DFT results

HgCdMg2SSe3 (space group Amm2)
functional: LDA+SOC
remark: doubtful: it includes the strain energy of another functional's geometry
energy of mixing from Cd3HgSSe3 and Mg3HgSSe3 in the Amm2 structure: -2.592 meV/atom